Computed values

HSEsol predicts that intermetallic Pt3Cu (#12) has a density of states within about 0.4 eV of the Fermi level of 0.714 states/eV per atom.

r2SCAN gives ordered In0.75Ga0.25As (#6) a lattice constant a of 6.963 Å, a lattice constant b of 4.225 Å and a lattice constant c of 7.339 Å.

TM gives Fe substituting for Mn in CaMn2Bi2 (P-3m1) (1 in 12) (remark: doubtful: the moment doesn't fit the electron count, so bands are partly filled on this k-mesh) a calculated gap between filled and empty levels of 0.000 eV.

TM gives a neutral copper antisite on the thallium site in CuTl2PbN6O12 (#69) (supercell size: 44 atoms, reference: pure elements) (remark: doubtful: it includes the strain energy of another functional's geometry) a formation energy of 2.4 eV.

HSE06 gives a (100) slab of Pd8Te (palladium telluride) (#139) (film 8.3 angstroms in thickness) a density of states within about 0.2 eV of the Fermi level of 0.601 states/eV per atom.

r2SCAN predicts that Pu2SOF2 (#115) (remark: doubtful) has a density of states within about 0.4 eV of the Fermi level of 0.846 states/eV per atom and a spin polarisation near the Fermi level of 100 %.

PET-OMAD-S (machine-learned potential) predicts that an intermetallic Ru4RhAl5(110) slab (#123) (film 8.4 angstroms in thickness) has a surface energy of 2.3 J/m2.

HSE06 predicts that a 2D sheet of MoVPt2Se8 (molybdenum vanadium platinum selenide) (#3) (1 layer thick) (remark: doubtful: this k-mesh is coarse for a metal) has an ionization energy of 5.6 eV.

r2SCAN+rVV10 gives substitutional tantalum on the indium site (6-fold site) in intermetallic Pt2In3 (#164) (1-in-18 replacement) a density of states within about 0.4 eV of the Fermi level of 0.283 states/eV per atom.

PBEsol+DMFT predicts that Ni8Al (I4/mmm) has a largest lasting moment of a d shell in the paramagnet of 0.225 μB, a largest instantaneous moment of a d shell of 1.024 μB and a mass enhancement of the quasiparticles of 1.947.

PET-OMAD-S (machine-learned potential) gives a neutral Ga vacancy in rock-salt GaP (Fm-3m) (32-atom cell, Ga-rich) a formation energy of 1.7 eV.

SOGGA gives an intermetallic HfRh6Al5(010) slab (#65) (film 12.6 angstroms in thickness) a density of states within about 0.2 eV of the Fermi level of 0.438 states/eV per atom.